| crystal | space group | case | theory | remark | electron affinity χ [eV] |
|---|---|---|---|---|---|
| SeTeW | P63mc, no. 186 | free-standing 2D crystal, 3 ML | rVV10 | doubtful | 3.43 |